Computed values

formula, space group, theory, remark, result
CaPd4Al6, P-6m2, r2SCAN meta-GGA, "metallic, and in good metals electrons carry most of the heat", K/μ 2.71; longitudinal speed of sound 5.60 km/s; transverse acoustic velocity 2.79 km/s; Debye-averaged speed of sound 3.13 km/s; Debye temperature θ_D 364 K; glass limit of κ_lat 0.95 W/(m K)
orthorhombic CsAgFeF6, "Pnma, No. 62", HSE06 hybrid DFT, -, computed bandgap energy 2.48 eV
LaPt2CuGa, I-4m2, r2SCAN meta-GGA, -, average QTAIM atomic volume of La 20.7 Å3; average QTAIM atomic volume of Pt 23.8 Å3; average QTAIM atomic volume of Cu 13.5 Å3; average QTAIM atomic volume of Ga 14.2 Å3
monoclinic Sc2PuI6, "C2/m, No. 12", r²SCAN+rVV10, -, hole DOS effective mass 1.5 m₀; 300 K effective density of valence-band states N_V 4.5e+19 cm^-3; VB1–VB2 splitting in the spin channel of the VBM 0.24 eV
triclinic Ag(C2H6N2S)(CN), "P-1, No. 2", r²SCAN+rVV10 shifted to the HSE06 gap, -, refractive index at 589 nm for light polarized at 41° to a 1.72; refractive index at 589 nm for light polarized at 51° to a 1.88; refractive index n for 589 nm light polarised at 16° to the c axis 2.04
orthorhombic BaZnGa2Ge, "Imm2, No. 44", r2SCAN meta-GGA, -, average QTAIM atomic volume of Ba 25.8 Å3; average QTAIM atomic volume of Zn 18.2 Å3; average QTAIM atomic volume of Ga 20.5 Å3; average QTAIM atomic volume of Ge 25.1 Å3
tetragonal Ba4SbSe2Br, "I4/mmm, No. 139", r²SCAN+rVV10, -, ΔE_hull 34 meV/atom; cohesive energy per atom 4.40 eV/atom; ρ_calc 4.89 g/cm3; formation energy per atom including spin-orbit coupling -2.075 eV/atom
trigonal LiAcPt2Si2, "P-3m1, No. 164", r2SCAN meta-GGA, -, Ac 6d projected DOS at the Fermi level (states/eV per Ac atom) 0.52; Ac 5f projected DOS at the Fermi level (states/eV per Ac atom) 0.10; Pt 5d projected DOS at the Fermi level (states/eV per Pt atom) 0.24; Si 3p projected DOS at the Fermi level (states/eV per Si atom) 0.35
ErPt2Si2, I4/mmm, r2SCAN meta-GGA, -, absorptive part of the interband relative permittivity at 3 eV 11; absorptive part of the interband relative permittivity at 5 eV 7.8
orthorhombic Sc3SiC, "Cmcm, No. 63", r2SCAN meta-GGA, -, spectral reflectance R(λ) at 450 nm 44 %; spectral reflectance R(λ) at 550 nm 42 %; spectral reflectance R(λ) at 633 nm 48 %; spectral reflectance R(λ) at 650 nm 49 %
AuAsTe, P-1, r²SCAN+rVV10, -, ε_1 at 633 nm 5.1; imaginary part of the dielectric constant at a wavelength of 633 nm 13
monoclinic Rb3KAs2O5, "Cm, No. 8", r²SCAN shifted to the HSE06 gap, -, refractive index at 589 nm for light polarized at 28° to a 1.70; RI at 589 nm (along b) 1.76; refractive index n for 589 nm light polarised at 38° to the c axis 1.78
hexagonal Pd2SbTe2, "P6_3/mmc, No. 194", r²SCAN+rVV10, -, bulk modulus B 70 GPa
monoclinic CrRu2, "Cm, No. 8", r2SCAN meta-GGA, -, cell volume per atom 13.4 Å^3/atom
tetragonal LaPt2Al4Si, "P4/nmm, No. 129", r2SCAN meta-GGA, -, Al NQCC (absolute value) 7.18 MHz; highest pure quadrupole resonance frequency of aluminum 2.09 MHz; silicon electric field gradient (V_zz) -1.45 ×10²¹ V/m²; electric field gradient asymmetry η at the silicon nucleus 0.00
rhombohedral RbPrSeS, "R3m, No. 160", r²SCAN+rVV10 shifted to the HSE06 gap, -, refractive index perpendicular to the c axis at 589 nm 2.41; refractive index n in the crystallographic c direction at λ = 589 nm 2.25